At the PBEsol on r²SCAN geometries level, Bi solute in zirconium nitride (Fm-3m) (element-rich limits at μ_i = μ_i(pure element) or where a vacancy formation energy reaches zero, other compounds neglected) (remark: the same calculation in r2SCAN missed its lab check) shows an equilibrium activation energy Q for diffusion via Zr vacancies in the Zr-rich limit, measured from its lowest-energy site of 7.05 eV, an equilibrium activation energy Q for diffusion via N vacancies in the Zr-rich limit, measured from its lowest-energy site of 3.90 eV, an equilibrium activation energy Q for diffusion via Zr vacancies in the N-rich limit, measured from its lowest-energy site of 4.08 eV and an equilibrium activation energy Q for diffusion via N vacancies in the N-rich limit, measured from its lowest-energy site of 12.82 eV.